Simulation summary

[DFT (r2SCAN)] trigonal RbLiPbF6 (space group P-31c): hull distance = 26 meV atom⁻¹, cohesive energy of the solid = 3.77 eV/atom, mass density = 4.34 g/cm3, formation energy with SOC = -2.579 eV/atom